crystal	symmetry	case	method	remark	energy of substitution [eV]
TaPd intermetallic	P4/nmm, #129	Cd_{Ta}, 1-in-16 replacement	DFT-PBEsol	-	0.82
rocksalt CdS	-	As_{Cd}, 1-in-27 replacement	hybrid DFT (HSE06)	doubtful: it includes the strain energy of another functional's geometry	1.69
KBO2	R-3c, #167	Si_{B}, 1-in-12 replacement	DFT (r2SCAN)	-	2.89
BeHg3Se2Te2	Pmm2, #25	Sb_{Se} (next to 4 Hg), 1-in-8 replacement	PET-OMat-S (machine-learned potential)	-	0.96
scandium manganese aluminum silicide (Sc3MnAl3Si2)	P31m, #157	Ge_{Si}, 1-in-6 replacement	DFT (r2SCAN)	not the ground state; doubtful: the cells may differ in a second way, such as a distortion that only some of them made, so their differences needn't come from the stated change	-0.20
LaZnSbS	R-3m, #166	Sc_{La}, 1-in-8 replacement	optPBE-vdW	-	1.20
tetragonal Fe2B	I4/mcm, #140	Sb_{Fe}, 1-in-16 replacement	DFT-PBEsol	doubtful: two programs disagree under PBEsol	2.99
TaCoNiAl intermetallic	F-43m, #216	Zr_{Ta}, 1-in-8 replacement	DFT (LDA)	doubtful: it includes the strain energy of another functional's geometry	-0.56
Pb2SnSe2Te	P3m1, #156	Sb_{Sn}, 1-in-4 replacement	hybrid DFT (HSE06)	-	1.17
CdHg3Zn4S8	P3m1	Al substituting for Zn (site 2 of 4), 1 in 12	DFT-PBEsol	-	0.32
YCuBC	P4/nmm	Ni substituting for Cu, 1 in 8	TM	doubtful: it includes the strain energy of another functional's geometry	-0.53
anorpiment (As2S3)	P-1, #2	Zn_{As} (site 1 of 4), 1-in-16 replacement	DFT (LDA)	doubtful: it includes the strain energy of another functional's geometry	0.40
delafossite AgAlO2	R-3m, #166	Cu_{Al}, 1-in-7 replacement	hybrid DFT (HSE06)	doubtful: it includes the strain energy of another functional's geometry	7.04
CaAu2Al intermetallic	R-3m, #166	Sr_{Ca}, 1-in-8 replacement	DFT-PBEsol	-	0.11
Pt2Al3 intermetallic	P-3m1, #164	Mo_{Pt}, 1-in-18 replacement	rev-vdW-DF2	doubtful: it includes the strain energy of another functional's geometry	3.63
platinum telluride (PtTe)	R-3m, #166	Se_{Pt}, 1-in-14 replacement	DFT (LDA)	doubtful: it includes the strain energy of another functional's geometry	0.96
TiAl2 intermetallic	C2/m, #12	Cd_{Ti}, 1-in-18 replacement	vdW-DF-C09	doubtful: it includes the strain energy of another functional's geometry	2.15
strontium nickel oxide (SrNi4O8)	R-3m, #166	Be_{Ni} (site 1 of 2), 1-in-8 replacement	DFT (r2SCAN)	doubtful: it includes the strain energy of another functional's geometry	-2.58
MAX-phase Ta2GaC	-	Pb_{Ta}, 1-in-16 replacement	rev-vdW-DF2	doubtful: it includes the strain energy of another functional's geometry	5.44
tin oxide (Sn3O4)	P2_1/c, #14	Fe_{Sn} (3-fold site), 1-in-12 replacement	hybrid DFT (HSE06)	doubtful: it includes the strain energy of another functional's geometry	0.48
cubic BAs	F-43m	Pd substituting for B, 1 in 27	SevenNet-l3i5 (machine-learned potential)	-	1.26
SnTeS4	Pmn2_1, #31	Ga_{Te}, 1-in-4 replacement	r2SCAN+D3(BJ)-ATM	-	-1.48
Ti3TaRu2	P4/mmm	Mo substituting for Ta, 1 in 4	PET-OMAD-S (machine-learned potential)	-	-0.09
Ti2TeSe6	-	Po_{Te} in a sheet, 1-in-5 replacement	r2SCAN+D3(BJ)	doubtful: it includes the strain energy of another functional's geometry	-0.17